Calculated properties

PET-MAD-S 1.6 (machine-learned potential) gives InAl2AsP2 (space group P3m1, no. 156) an incompressibility of 70 GPa. GGA-PBEsol predicts that TaVAu6 (space group Cmmm) has a mean atomic volume of 17 Å^3/atom. vdW-DF-cx gives BaCaZnTe3 (space group Cmcm, no. 63) an electron band mass of 0.36 m_e. HSE06 hybrid DFT gives 4H-SiC (uniaxial strain ε = +0.8% along [11-20]) a calculated minimum direct energy gap of 4.421 eV. When unstrained SiC (3C, F-43m) is measured, the smallest direct gap is 6.0 eV (298 K). DFT-LDA gives TaNbPt2Pd8 (space group C2/m, no. 12) (uniaxial strain ε = +3% along [100]) a N(E) within ~0.4 eV of E_F of 0.661 states/eV per atom. PBE0-1/3+SOC predicts that Ba2CaCl6 (space group P-62m, no. 189) (lattice parameters set to Ba2SrCl6 values) has a calculated minimum direct energy gap of 6.968 eV. GGA-PBEsol predicts that MnHgSeTe (space group P3m1, no. 156) (remark: not the ground state) has a calculated E_gap of 0.0 eV. r2SCAN meta-GGA gives MnGaGe (space group P4/nmm, no. 129) ([110], [001] shear strain component = +0.75%) (remark: without LO-TO splitting) a highest optical phonon frequency at Γ of 256 1/cm. GGA-PBEsol predicts that SrGa4O7 (space group C2/c, no. 15) (uniaxial strain ε = +0.75% along [010]) has an ε(0) of 11. AM05 gives Sc2TiPt3 (space group Immm) a calculated E_gap of 0.0 eV. GGA-PBEsol predicts that Cd5MgS4Se2 (space group Pmm2, no. 25) has a mean atomic volume of 25 Å^3/atom. GGA-PBEsol gives HgAu2ZnGa (space group P3m1) a ρ of 12.78 g/cc, an avg. NN distance r_NN of 2.595 angstrom, a cell length a of 4.444 angstrom, a cell parameter along the c axis of 5.542 angstrom and an average of the 6 shortest interatomic distances from the Hg site of 2.826 angstrom. GGA-PBEsol predicts that MgZn4Se5 (space group I-4, no. 82) has an electron band mass of 0.11 m_e. HSE06 hybrid DFT predicts that rocksaline MgMoN2 (+3% biaxial strain parallel to (0001)) has a calculated minimum direct energy gap of 2.220 eV. r²SCAN+D3(BJ) predicts that F (space group R-3m) (at 6 GPa) (remark: doubtful) has a cell length a of 2.738 angstrom, a cell parameter along the c axis of 9.926 angstrom, a ρ of 2.937 g/cc, an avg. NN distance r_NN of 1.397 angstrom, a shortest F–X distance (X in the first shell) of 1.397 angstrom and a distance from F to its farthest first-shell neighbor of 1.397 angstrom. Experiment gives F2 (solid) at ambient pressure a density of 1.9 g/cm³. DFT-LDA predicts that BS (space group Fmm2, no. 42) has a formation energy from the elements of -0.6 eV/atom.